Computed values

Na2SrZn2O4 (C2/m) | r²SCAN + SOC | VB spin splitting 0.00 meV | linear spin-splitting coefficient for holes 0.00 eV Å | CB spin splitting 0.00 meV | spin-splitting strength α in the conduction band 0.00 eV Å
KVOF4 (P2_1/c) | r²SCAN + SOC | VB spin splitting 0.00 meV | linear spin-splitting coefficient for holes 0.00 eV Å | CB spin splitting 0.00 meV | spin-splitting strength α in the conduction band 0.00 eV Å
Zr2Pd2InSb (I-42d) | r²SCAN + SOC | VB spin splitting 0.00 meV | CB spin splitting 4 meV | spin-splitting strength α in the conduction band 0.20 eV Å
OsC4O4Cl2 (P4_2/mnm) | r²SCAN + SOC | VB spin splitting 0.00 meV | linear spin-splitting coefficient for holes 0.00 eV Å | CB spin splitting 0.00 meV | spin-splitting strength α in the conduction band 0.00 eV Å
TiSn(PO4)2 (P21/m) | r²SCAN + SOC | VB spin splitting 0.00 meV | linear spin-splitting coefficient for holes 0.00 eV Å | CB spin splitting 0.00 meV | spin-splitting strength α in the conduction band 0.00 eV Å
CsK2B4PO10 (P-1) | r²SCAN + SOC | VB spin splitting 0.00 meV | linear spin-splitting coefficient for holes 0.00 eV Å | CB spin splitting 0.00 meV | spin-splitting strength α in the conduction band 0.00 eV Å
K3LiZr3S8 (R-3m) | r²SCAN + SOC | VB spin splitting 0.00 meV | linear spin-splitting coefficient for holes 0.00 eV Å | CB spin splitting 0.00 meV | spin-splitting strength α in the conduction band 0.00 eV Å
Fr2CdBr2Cl2 (I4/mmm) | r²SCAN + SOC | VB spin splitting 0.00 meV | linear spin-splitting coefficient for holes 0.00 eV Å | CB spin splitting 0.00 meV | spin-splitting strength α in the conduction band 0.00 eV Å
C15H9NO4S (P-1) | r²SCAN + SOC | VB spin splitting 0.00 meV | linear spin-splitting coefficient for holes 0.00 eV Å | CB spin splitting 0.00 meV | spin-splitting strength α in the conduction band 0.00 eV Å
C20H12AgN3O3 (P-1) | r²SCAN + SOC | VB spin splitting 0.00 meV | linear spin-splitting coefficient for holes 0.00 eV Å | CB spin splitting 0.00 meV | spin-splitting strength α in the conduction band 0.00 eV Å
C8H6F8N4O8 (P21/c) | r²SCAN + SOC | VB spin splitting 0.00 meV | linear spin-splitting coefficient for holes 0.00 eV Å | CB spin splitting 0.00 meV | spin-splitting strength α in the conduction band 0.00 eV Å
Re2SeS3 (P-1) | r²SCAN + SOC | VB spin splitting 0.00 meV | linear spin-splitting coefficient for holes 0.00 eV Å | CB spin splitting 0.00 meV | spin-splitting strength α in the conduction band 0.00 eV Å
CsWAsO6 (Ima2) | r²SCAN + SOC | VB spin splitting 0.00 meV | CB spin splitting 13 meV | spin-splitting strength α in the conduction band 0.22 eV Å
KVO2(SeO4)·3H2O (P2_1) | r²SCAN + SOC | VB spin splitting 2 meV | CB spin splitting 0.00 meV
K2SnSi6O15 (P-1) | r²SCAN + SOC | VB spin splitting 0.00 meV | linear spin-splitting coefficient for holes 0.00 eV Å | CB spin splitting 0.00 meV | spin-splitting strength α in the conduction band 0.00 eV Å
NaYI4 (P2/m) | r²SCAN + SOC | VB spin splitting 0.00 meV | linear spin-splitting coefficient for holes 0.00 eV Å | CB spin splitting 0.00 meV | spin-splitting strength α in the conduction band 0.00 eV Å